First-principles data

At the r2SCAN+rVV10//rev-vdW-DF2 level, the decomposition of adsorbed CNH2 to adsorbed NH2 and adsorbed atomic carbon over the Si-terminated (011) surface of MnP-structured RhSi (lattice constants b < a < c) (remark: the same calculation in rev-vdW-DF2 missed its lab check) shows an energy barrier for the surface reaction from the adsorbed initial state of 1.44 eV.
At the r2SCAN molecular dynamics level, one impact of a neutral 4 eV Xe atom on adsorbate-free Pt(111) (approach at 45° from perpendicular, extrapolated incoming path passing two first-layer Pt atoms at 0.88 and 1.29 Å, target temperature 0 K, depth increasing inward from the highest host atom) (remark: one trajectory, not a mean) shows a kinetic energy of the impinging particle at a simulation time of 149.2 fs of 1.65 eV, a kinetic energy of the impinging particle at a simulation time of 179.2 fs of 1.69 eV, a kinetic energy of the impinging particle at a simulation time of 215.2 fs of 2.10 eV, a kinetic energy of the impinging particle at a simulation time of 251.2 fs of 2.22 eV, a kinetic energy of the impinging particle at a simulation time of 323.2 fs of 2.19 eV and a kinetic energy of the impinging particle at a simulation time of 359.2 fs of 2.16 eV.